ωB97M-V//PBE0-D3(BJ) gives the gas-phase reaction AsH2(vinyl) → AsH + C2H4 (remark: not checked against measurements) a ΔH_rxn at 298 K of 124.2 kJ mol⁻¹, a G(products) − G(reactants) at 298 K and 1 bar of 85 kJ mol⁻¹, a G(products) − G(reactants) at 500 K and 1 bar of 58 kJ mol⁻¹ and a G(products) − G(reactants) at 700 K and 1 bar of 31 kJ mol⁻¹.